DFT results

HSE06 run on PtRhSi in No. 216, neutral Pt on the Rh site, 48-atom cell, from the pure elements (remark: doubtful: it includes the strain energy of another functional's geometry) finished: E_f = 0.02 eV
HSE06 run on InSc in No. 123, neutral Sc vacancy, 32-atom cell, Sc-rich (remark: doubtful: it includes the strain energy of another functional's geometry) finished: E_f = 1.28 eV
OFR2 run on Mo₆Nb₅Ti in No. 71, neutral Ti on the Mo site (next to 7 Nb and 1 Ti), 24-atom cell, from the pure elements (remark: doubtful: it includes the strain energy of another functional's geometry) finished: E_f = 0.15 eV
r²SCAN run on AlNb₁₄Ti in No. 123, neutral Nb vacancy (site 3 of 5), 32-atom cell, from the pure elements finished: E_f = 3.06 eV
HSE06 run on K2RuF2Cl4 in C2/m, neutral Ru vacancy, 36-atom cell, from the pure elements (remark: doubtful: it includes the strain energy of another functional's geometry) finished: E_f = 9.31 eV
LDA run on GeSeSnTe in No. 6, neutral Se on the Te site, 32-atom cell, from the pure elements (remark: doubtful: it includes the strain energy of another functional's geometry) finished: E_f = -0.27 eV
PBEsol run on Bi₈Ca₄Ni₃ in No. 115, neutral Ca vacancy (11-fold site), 30-atom cell, from the pure elements finished: E_f = 2.47 eV
MS1 run on HfSe₃Te₃Zr₂ in No. 156, neutral Zr vacancy (next to 3 Se and 3 Te), 36-atom cell, from the pure elements (remark: doubtful: it includes the strain energy of another functional's geometry) finished: E_f = 4.74 eV
PBEsol run on BaGa₃Mg in No. 119, neutral Ba on the Mg site, 25-atom cell, from the pure elements finished: E_f = 1.55 eV
LDA run on Co₈MoNb₃ in No. 8, neutral Co vacancy (site 2 of 6), 36-atom cell, from the pure elements (remark: doubtful: it includes the strain energy of another functional's geometry) finished: E_f = 2.40 eV
r²SCAN run on La2Ir4Sn3Ge in P-4m2, neutral Ir interstitial, 30-atom cell, from the pure elements finished: E_f = 1.09 eV
PBEsol run on Al₄B₃GaN₈ in No. 8, neutral N vacancy (site 2 of 8), 32-atom cell, from the pure elements finished: E_f = 4.80 eV